Simulation summary

When the reaction RuCp2 → Ru(C5H5)* + C5H5* (RuCp2 = bis(cyclopentadienyl)ruthenium) on a-Al₂O₃ surface covered with fluorine at 7.2 atoms/nm² (supercell area of 1.11 nm²) is calculated with r2SCAN+rVV10 (remark: a structure isn't fully relaxed; one patch of a glass that a learned potential made; the slab has a lower form), the Ru-F distance in the product between the atoms that were meant to bond is 2.44 Å and the C-Al distance of the bond formed in the reaction, in the product geometry is 2.07 Å.